Calculated properties

Experimentally, CaF2 (Fm-3m) has a surface energy of 0.45 J/m² (298 K).
Q: What does LDA give for a PbCl2-type CaF2(001) slab (13.9 Å slab) (remark: doubtful: it includes the strain energy of another functional's geometry)?
A: The surface energy per unit area is 0.70 J/m^2.

Q: What does PBE give for a beta-tin-type InSb(100) slab [I-4m2] (8.7 Å slab)?
A: The surface energy per unit area is 0.37 J/m^2.

Q: What does PBEsol give for a TiTaC2(10-10) slab [R-3m] (3.6 Å slab)?
A: The surface energy per unit area is 3.26 J/m^2.

Task: estimate the PBEsol result for an AlVC2(10-10) slab [P6_3mc] (8.6 Å slab).
Answer: surface energy per unit area 1.83 J/m^2